Computed values

At the HISS level, tetragonal Hf2 In1 Zn1 (space group P4/mmm) shows a calculated energy gap of 0.00 eV.
According to OFR2, triclinic As1 Ca1 P2 (space group P-1) has a formation enthalpy of -0.62 eV atom⁻¹.
According to DFT (LDA), orthorhombic Al1 Cu4 Ti1 (space group Cmmm) (remark: doubtful: it includes the strain energy of another functional's geometry) has a formation enthalpy of -0.22 eV atom⁻¹.
At the HISS level, P substituting for O (2-fold site) in wolframite-type InVO4 (space group P2/c) (12.5% P) shows a calculated HOMO-LUMO gap of 2.012 eV, a total magnetic moment per cell of 1 Bohr magnetons and a maximum local spin moment of 0.805 Bohr magnetons.
At the rMS-RPBEl level, GaBAs2 (space group P3m1) shows a calculated width of the largest electronic gap close to EF of 0.316 eV and a calculated HOMO-LUMO gap of 0.316 eV.
At the vdW-DF3-opt2 level, a carbon dopant on an oxygen site (C(O)) in corundum-type titanium(III) oxide (site fraction 1/24) (remark: doubtful: the average over energy may be far from the value at the Fermi level itself, and can even change the other way) shows a density of electronic states g(E) within roughly 0.4 eV on either side of the Fermi level of 0.453 states/eV per atom.
According to DFT-PBEsol, MnFe2ZnN (space group P4/mmm) has a cell length a of 3.709 Å and a unit cell dimension c of 3.701 Å.
At the SG4 level, trigonal Al1 Ga1 In1 Sb3 (space group P3m1) shows a formation enthalpy of -0.02 eV atom⁻¹.
At the PET-MAD-S 1.6 (machine-learned potential) level, Ta3Mo8 (space group C2/m) shows a volume per atom of 16.3 Å^3/atom.
At the DFT-PBEsol level, a tetragonal C1 Hf1 N1 Ti1(110) slab (space group P4/mmm) (8.8 Å thick) shows an E_surf of 1.69 J m-2.
At the DFT-PBEsol level, the (010) surface of Rh2CoCu2Al5 (space group Amm2) (4.2 Å film) shows an E_vac − EF of 4.76 eV.
At the DFT-HSE06 level, Ru3Pt5Al8 (space group Pm-3m) shows a calculated energy gap of 0.00 eV.
According to DFT-HSE06, a lead dopant on a thallium site (Pb(Tl)) in monoclinic K1 Te5 Tl1 (space group Cm) (site fraction 1/4) has a calculated HOMO-LUMO gap of 0.000 eV.
According to AM05, a neutral H vacancy in RbGaPH (space group P3m1) (36-atom cell) has a total magnetic moment per cell of 0.926 Bohr magnetons and a maximum local spin moment of 0.298 Bohr magnetons.
At the PET-OMAD-S (machine-learned potential) level, CaNb2Ir2 (space group I4/mmm) shows a volume per atom of 20.2 Å^3/atom.
At the DFT-r2SCAN level, a tetragonal Fe1 Mn3(100) slab (space group I4/mmm) (3.5 Å thick) shows a density of electronic states g(E) within roughly 0.2 eV on either side of the Fermi level of 0.782 states/eV per atom, a near-EF spin polarization of -31.67 % and a maximum local spin moment of 3.886 Bohr magnetons.
According to PET-OMAD-S (machine-learned potential), a germanium dopant on an aluminum site (Ge(Al)) in rhombohedral Al1 Ba1 Mg1 Pd1 (space group R3m) (site fraction 1/8) has a substitution energy of -0.58 eV.
At the DFT-r2SCAN level, an indium dopant on a zinc site (In(Zn)) in trigonal As2 Mg2 Zn1 (space group P3m1) (site fraction 1/6) shows a cell length a of 4.183 Å, a unit cell dimension c of 6.764 Å, an average nearest-neighbor distance at the 7-coordinate dopant site of 2.912 Å and a change in cell volume per atom of 2.704 %.
According to MS0, the (100) surface of FeCoPt (space group I4mm) (4.0 Å film) has a magnetic moment per atom of 1.86 μ_B/atom.
According to M08-HX, a bismuth dopant on a tellurium site (Bi(Te)) (site 3 of 7) in monoclinic Hg1 Se1 Te7 Zn7 (space group Pm) (site fraction 1/14) has a calculated HOMO-LUMO gap of 0.000 eV.
At the DFT-PBEsol level, tetragonal Ga2 Sn1 Te1 (space group I-42d) shows an elastic tensor component C33 of 65.23 GPa, an elastic tensor component C44 of 29.89 GPa and a VRH Poisson's ratio of 0.268.
At the DFT-HSE06 level, a rhombohedral Ir1 Ni3 Pt3(10-11) slab (space group R-3) (11.0 Å thick) shows a magnetic moment per atom of 0.81 μ_B/atom.
According to DFT-HSE06, an orthorhombic Al4 As1 Ga1 P4(010) slab (space group Imm2) (9.7 Å thick) has an electron affinity of 4.31 eV.
At the DFT-PBEsol level, a neutral Se interstitial in Cd5SSe4 (space group I-4) (30-atom cell, from the pure elements) shows a defect formation energy of 1.52 eV.